Calculated properties

Task: estimate the rev-vdW-DF2//r2SCAN+rVV10 result for MoOCl4 adsorbed on a full inhibitor layer of acetylacetone (enol) (bound by Hacac → C5H7O2* + ½ H2; 2.7 per nm²) on clean W(110) (in-plane cell area 1.48 nm²) (remark: not checked against measurements; the adsorbed precursor is ionized, so this holds only at about one per cell).
Answer: molecular E_ads, negative for exothermic adsorption -1.42 eV

Q: What does HSE06-D3(BJ)//r2SCAN+rVV10 give for WF6 adsorbed on amorphous Si3N4 with 4.3 NH2 and 4.3 NH per nm² (1.16 nm² cell) (remark: not checked against measurements; one patch of a glass that a learned potential made; the adsorbed molecule has a nearly broken bond; the slab has a lower form)?
A: The molecular E_ads, negative for exothermic adsorption is -1.27 eV.

Task: estimate the rev-vdW-DF2//r2SCAN+rVV10 result for bis(ethylcyclopentadienyl)ruthenium adsorbed on a full inhibitor layer of 3-hexyne (bound by hexyne + H* → C6H11*; 2.7 per nm²) on amorphous TiO₂ with 4.1 OH/nm² (in-plane cell area 1.46 nm²) (remark: not checked against measurements; one patch of a glass that a learned potential made).
Answer: molecular E_ads, negative for exothermic adsorption -0.59 eV

Task: estimate the r2SCAN+rVV10 result for (cyclopentadienyl)tris(dimethylamido)hafnium adsorbed on a full inhibitor layer of hexafluoroacetylacetone (enol) (bound by Hhfac + OH* → C5HO2F6* + H2O; 2.5 per nm²) on amorphous HfO₂ with 6.7 OH/nm² (in-plane cell area 1.19 nm²) (remark: not checked against measurements; one patch of a glass that a learned potential made).
Answer: molecular E_ads, negative for exothermic adsorption -0.75 eV

Task: estimate the r2SCAN+rVV10 result for H2 adsorbed on a full inhibitor layer of hexafluoroacetylacetone (enol) (bound by Hhfac → C5HO2F6* + ½ H2; 2.5 per nm²) on clean Ru(0001) (in-plane cell area 1.57 nm²) (remark: this method missed its lab check on layers' densities and losses; the adsorbed molecule has a nearly broken bond).
Answer: molecular E_ads, negative for exothermic adsorption -0.27 eV

Task: estimate the rev-vdW-DF2//r2SCAN+rVV10 result for MoOCl4 adsorbed on a full inhibitor layer of bis(dimethylamino)dimethylsilane (bound by SiMe2(NMe2)2 → SiC6H17N2* + ½ H2; 2.0 per nm²), less one molecule per cell, on clean Mo(110) (in-plane cell area 1.54 nm²) (remark: not checked against measurements).
Answer: molecular E_ads, negative for exothermic adsorption -5.99 eV

Q: What does r2SCAN+rVV10 give for 1,2,4-triazole adsorbed on clean Cu(111) (in-plane cell area 0.88 nm²)?
A: The molecular E_ads, negative for exothermic adsorption is -0.95 eV.

Q: What does rev-vdW-DF2//r2SCAN+rVV10 give for MoOF4 adsorbed on a full inhibitor layer of aniline (bound by aniline → C6H6N* + ½ H2; 4.5 per nm²) on TiN (100), bare (in-plane cell area 1.78 nm²) (remark: not checked against measurements; the adsorbed precursor is ionized, so this holds only at about one per cell)?
A: The molecular E_ads, negative for exothermic adsorption is -0.72 eV.

Q: What does optB88-vdW//r2SCAN+rVV10 give for Mo(CO)6 adsorbed on a full inhibitor layer of butyl(dimethylamino)dimethylsilane (bound by SiMe2(nBu)(NMe2) + H* → SiC6H15* + C2H7N; 2.7 per nm²), less one molecule per cell, on amorphous Al₂O₃ with 7.2 OH/nm² (in-plane cell area 1.11 nm²) (remark: not checked against measurements; one patch of a glass that a learned potential made; the reference layer relaxed to a lower form; the slab has a lower form)?
A: The molecular E_ads, negative for exothermic adsorption is -0.65 eV.

Q: What does HSE06-D3(BJ)//r2SCAN+rVV10 give for bis(ethylcyclopentadienyl)ruthenium adsorbed on a full inhibitor layer of bis(dimethylamino)dimethylsilane (bound by SiMe2(NMe2)2 + H* → SiC4H12N* + C2H7N; 2.3 per nm²) on hydroxylated m-ZrO₂(1̄11) slab carrying 4.5 bridging OH per nm² (in-plane cell area 1.33 nm²) (remark: not checked against measurements; the reference layer relaxed to a lower form)?
A: The molecular E_ads, negative for exothermic adsorption is -0.65 eV.

Task: estimate the rev-vdW-DF2//r2SCAN+rVV10 result for butanal adsorbed on a-MoO₃ with 4.1 OH/nm² (Mo native oxide model) (in-plane cell area 1.46 nm²) (remark: not checked against measurements; one patch of a glass that a learned potential made).
Answer: molecular E_ads, negative for exothermic adsorption -0.98 eV

Task: estimate the optB88-vdW//r2SCAN+rVV10 result for H2 adsorbed on AlN(0001), with NH2 on three in four of the top Al atoms and NH3 on the rest, carrying the product of N-H* + Mo(NtBu)2(NMe2)2 → N-Mo(NtBu)2(NMe2)* + HNMe2 (in-plane cell area 1.00 nm²) (remark: not checked against measurements; the polar slab has an unscreened field; the precursor's own reaction is doubtful).
Answer: molecular E_ads, negative for exothermic adsorption -0.13 eV